Simulation summary

WInO4 (P21/c), -1.2% uniaxial strain along [100] | r²SCAN (remark: without LO-TO splitting) | highest phonon wavenumber at q = 0 (without LO–TO splitting): 749 cm⁻¹
orthorhombic Ag3Mg (No. 47) | GGA-PBEsol (remark: without LO-TO splitting) | highest phonon wavenumber at q = 0 (without LO–TO splitting): 237 cm⁻¹
monoclinic AgCuGe4P6 (No. 8) | vdW-DF2 | E_form: -0.03 eV per atom
rhombohedral InSbO2 (No. 166) | r²SCAN | average volume per atom: 16.0 Å3/atom
orthorhombic NbVN2 (No. 25) | PET-MAD-S 1.6 (machine-learned potential) | incompressibility: 273 GPa
rhombohedral Zn2Hg3SeTe4 (No. 160) | optB88-vdW | E_form: -0.24 eV per atom
CsRb2MgBr5 (Immm), -0.75% biaxial strain in the (100) plane | DD-r2SCANH+SOC | theoretical band-gap energy: 6.79 eV
tetragonal FeYSi (No. 129) | revTPSS (remark: doubtful: it includes the strain energy of another functional's geometry) | E_form: -0.69 eV per atom
triclinic GaAlIn2Se4 (No. 1) | GGA-PBEsol | average electron effective mass: 0.18 m0
CoAuP (P4/nmm) | GGA-PBEsol | lowest optical phonon frequency at Γ (imaginary shown as negative): 40.72 cm⁻¹
triclinic Sb3AsO4F4 (No. 1) | SevenNet-0+D3(BJ) (machine-learned potential) | incompressibility: 18 GPa
monoclinic RuNi3Nb8 (No. 12), biaxially strained by -2% in the (001) plane | GGA-PBEsol | average volume per atom: 15.1 Å3/atom
trigonal Mg2SrN2 (No. 164), under uniaxial strain of +1.5% in the [1-100] direction | MN12-SX | theoretical band-gap energy: 3.05 eV
rhombohedral HfHgO3 (No. 167) | SevenNet-l3i5 (machine-learned potential) | θD from elastic constants: 360.5 K
tetragonal YTeCl (No. 129) | HSE | theoretical band-gap energy: 1.25 eV
monoclinic BiAl3InAs3 (No. 6) | HSE | S-wave velocity of the polycrystalline material: 2.630 km/s | θD from elastic constants: 292.9 K